First-principles data

Within r2SCAN, Ru$_{2}$CO (R3m) is found to have a calculated energy gap of 0.3 eV.
AgCuTl$_{2}$S$_{4}$ (I$\bar{4}$2m) ((001) plane strained biaxially by +2.4%) was studied in PBEsol, where its calculated energy gap equals 0.0 eV.
Within HSE06, ZnCd3S4 (P63mc) is found to have a calculated energy gap of 2.4 eV.
CrSi$_{2}$ (P6$_{4}$22) was studied in WC, where its calculated energy gap equals 0.3 eV. Measurements on it find a band gap of 0.3 eV (approximate value).
Rb$_{2}$TaSI$_{5}$ (I4mm) (cell parameters taken from Rb$_{2}$TaSBr$_{5}$) was studied in rev-vdW-DF2, where its calculated energy gap equals 0.3 eV.
Within r²SCAN+D4, ordered Zn0.2Hg0.8S0.2Se0.2Te0.6 (Cm, No. 8) is found to have a calculated energy gap of 0.0 eV.
Mg2CdHg4S7 (R3m) (+1% biaxial strain in the (0001) plane) was studied in DSH, where its calculated energy gap equals 1.4 eV.
Within HSE12, BaCuAs$_{2}$ (Cmcm) ((001) plane strained biaxially by -1.5%) is found to have a calculated energy gap of 0.0 eV.
Within HSE06+D3(BJ), InSiTe$_{2}$S (C2) (P = 0.5 GPa) is found to have a calculated energy gap of 0.9 eV.
Within PBEsol0, chalcopyrite-type ZnSiP$_{2}$ is found to have a calculated energy gap of 2.6 eV. Experiment gives it a band gap of 2.1 eV (chalcopyrite).
Within HSE12s, InAl$_{5}$P$_{4}$As$_{2}$ (P3m1) is found to have a calculated energy gap of 1.2 eV.
Within HSEsol, RhPt$_{2}$Cd (C2/m) is found to have a calculated energy gap of 0.0 eV.
YAuNi (Imma) was studied in HSE12s+SOC (remark: doubtful: it relaxed to a cell whose proportions differ from the given one's by over 8%), where its calculated energy gap equals 0.0 eV.
Within HSE06, In$_{5}$AlAs$_{2}$Sb$_{4}$ (P3m1) (cell parameters taken from Ga$_{5}$AlAs$_{2}$Sb$_{4}$) is found to have a calculated energy gap of 0.7 eV.
MgCrCl$_{6}$ (R$\bar{3}$) was studied in r2SCAN, where its calculated energy gap equals 0.0 eV.
Si$_{5}$GeSn$_{4}$ (R3m) (P = 4 GPa) was studied in HSE06, where its calculated energy gap equals 0.4 eV.
Ga$_{2}$AlB$_{2}$P$_{5}$ (Cm) (cell parameters taken from Ga$_{2}$AlB$_{2}$As$_{5}$) was studied in HSE06, where its calculated energy gap equals 1.6 eV.
CaZr$_{2}$Pt$_{2}$ (I4/mmm) was studied in r2SCAN, where its calculated energy gap equals 0.0 eV.
Within HSE06, Zn$_{2}$SnO$_{4}$ (Pbam) is found to have a calculated energy gap of 3.1 eV.
Ru$_{3}$Al$_{5}$ (Amm2) was studied in HSE06, where its calculated energy gap equals 0.0 eV.
Within HSE12+SOC, In$_{2}$Al$_{2}$PN$_{3}$ (P3m1) is found to have a calculated energy gap of 0.0 eV.
Within LDA, BeCuAgSiS$_{4}$ (I$\bar{4}$) is found to have a calculated energy gap of 1.5 eV.
Within DD-RSH-CAM, SiO$_{2}$ (Ibam) is found to have a calculated energy gap of 10.8 eV. When SiO2 (phase not stated) is measured, the band gap is 9.0 eV (indirect).
CoAg$_{7}$ (I4/mmm) was studied in PBEsol+DMFT (remark: not the ground state), where its calculated energy gap equals 0.0 eV.